First-principles data

Calculations on the C49-titanium disilicide(001) surface (slab thickness = 8.9 Å) with PBE yield an E_surf of 1.6 J/m^2. Calculations on Zn5Se4Te (R3m) with LDA yield a formation energy from the elements of -0.6 eV atom⁻¹. Calculations on NaBaPbReO6 (F-43m) with PBEsol yield a formation energy from the elements of -1.9 eV atom⁻¹. Calculations on a substitutional barium dopant (Ba_{Rb}) in bcc rubidium (1 in every 32 substituted) with PBE yield an average DOS within approximately ±0.4 eV of the Fermi level of 0.967 states/eV per atom.